{"formula": "tetragonal Cr₂MnFeAl₂", "sg": "P4mm", "xc": "r2SCAN meta-GGA", "field gradient Vzz (Mn) [×10²¹ V/m²]": 0.54, "field gradient's asymmetry (Mn)": 0.22, "quadrupole coupling size (Mn) [MHz]": 4.31, "highest NQR line (Mn) [MHz]": 1.28, "field gradient Vzz (Fe) [×10²¹ V/m²]": -4.35, "field gradient's asymmetry (Fe)": 0.95}
{"formula": "tetragonal Y₂ZnGa₅", "sg": "I4mm", "xc": "r2SCAN meta-GGA", "plasma frequency [eV]": 4.96, "rms Fermi velocity [×10⁵ m/s]": 7.90, "resistivity times mean free path [×10⁻¹⁶ Ω m²]": 17.0, "lowest plasma frequency [eV]": 4.86, "highest plasma frequency [eV]": 5.01, "resistivity times mean free path along best axis [×10⁻¹⁶ Ω m²]": 16.6}
{"formula": "monoclinic K₃Ce₂YS₆", "sg": "C2/m", "xc": "r2SCAN+rVV10", "hole mass (along b) [m_e]": 34, "hole mass (along a) [m_e]": 35}
{"formula": "rhombohedral CeHf₃N₄", "sg": "R-3m", "xc": "r2SCAN meta-GGA", "states at the Fermi level per eV per atom of its element (Ce 5d)": 0.46, "states at the Fermi level per eV per atom of its element (Ce 4f)": 1.24, "states at the Fermi level per eV per atom of its element (Hf 5d)": 0.33, "states at the Fermi level per eV per atom of its element (N 2p)": 0.068}
{"formula": "BaLaAu2Sn2", "sg": "P-3m1", "xc": "r2SCAN meta-GGA", "site moments (Ba) [μB]": 0.04, "site moments (La) [μB]": 0.04, "site moments (Au) [μB]": 0.03, "site moments (Sn) [μB]": 0.07}
{"formula": "monoclinic CsTlV₂O₆", "sg": "C2/c", "xc": "r2SCAN meta-GGA", "mean Bader basin volume (Cs) [Å³]": 34.7, "mean Bader basin volume (Tl) [Å³]": 28.8, "mean Bader basin volume (V) [Å³]": 7.9, "mean Bader basin volume (O) [Å³]": 18.6}
{"formula": "orthorhombic Ca₃Zn₈Al₃", "sg": "Immm", "xc": "r2SCAN meta-GGA", "elastic constant (C11) [GPa]": 131, "elastic constant (C12) [GPa]": 56.7, "elastic constant (C13) [GPa]": 23.0, "elastic constant (C22) [GPa]": 86.9, "elastic constant (C23) [GPa]": 41.2, "elastic constant (C33) [GPa]": 127}
{"formula": "triclinic KHSeO₃", "sg": "P-1", "xc": "r2SCAN meta-GGA", "hole mass (at 6° from [011]) [m_e]": 2.1, "hole mass (at 6° from [01−1]) [m_e]": 4.2, "hole mass (at 5° from the normal to the bc plane) [m_e]": 26}
{"formula": "VNi5Pt6", "sg": "Cmmm", "xc": "r2SCAN meta-GGA", "mean Bader basin volume (V) [Å³]": 8.6, "mean Bader basin volume (Ni) [Å³]": 10.1, "mean Bader basin volume (Pt) [Å³]": 16.6}
{"formula": "rhombohedral RbNa₂VCl₆", "sg": "R3", "xc": "r2SCAN+U+rVV10", "effective density of valence states at 300 K [per cm³]": 7.8e+20, "distance to the next valence band of its spin [eV]": 0.01, "distance to the valence top of the other spin [eV]": 0.93}
{"formula": "CsLiZn2Br6", "sg": "C2/c", "xc": "r2SCAN+rVV10", "energy of formation [eV per atom]": -1.34}
{"formula": "triclinic KV₄(P₄O₁₃)(PO₄)(P₂O₇)", "sg": "P-1", "xc": "r2SCAN+U", "largest spin moment within a sphere [μB]": 1.53}
{"formula": "Li2O", "sg": "P42/mnm", "xc": "r2SCAN meta-GGA", "mean Bader charge (Li) [e]": 0.87, "mean Bader charge (O) [e]": -1.75}
{"formula": "hexagonal Hf₃NiCu₂Al₃", "sg": "P-62m", "xc": "r2SCAN meta-GGA", "unscreened plasma energy of free electrons [eV]": 2.70, "least unscreened plasma energy over polarisations [eV]": 1.85, "lowest plasmon [eV]": 16.19, "sunlight absorbed by an opaque piece [%]": 44, "daylight through a 10 nm film [%]": 22, "width of hyperbolic range [eV]": 0.00}
{"formula": "monoclinic Ni₈GaGe₂", "sg": "C2/m", "xc": "r2SCAN meta-GGA", "mean Bader charge (Ni) [e]": -0.09, "mean Bader charge (Ga) [e]": 0.39, "mean Bader charge (Ge) [e]": 0.17}
{"formula": "orthorhombic FrCaAlF₆", "sg": "Imma", "xc": "r2SCAN meta-GGA", "energy above hull [meV/atom]": 0.0, "density [g/cm³]": 4.52, "formation energy with spin-orbit coupling [eV/atom]": -3.836}